Simulation summary

When the etch step (*C)2CH2 → the surface without it + CH2(g) (CH2 leaving; once the site has reacted with 1 H2) on diamond(111), with one H on each top C atom (0.88 nm² cell) is calculated with r2SCAN+rVV10, the outward dipole moment of the cell at the TS relative to the unreacted surface is -0.21 e Å and the shift in the out-of-plane dipole per cell relative to the pre-step surface (positive toward vacuum, after reaction and loss of any volatile product) is -0.02 e Å.

We ran r2SCAN+rVV10 on wurtzite AlN with 16.7% Mg and 16.7% Ti on the cation sublattice ((0001) epitaxial film, biaxial strain of +1%, alloy modelled by one Al32Mg8Ti8N48 SQS, spatially uniform P reversal passing through hexagonal BN-like layers) and found that its mean anion displacement relative to the cations is 1.079 Å and its path-averaged dynamical charge of the anion is -3.05 e.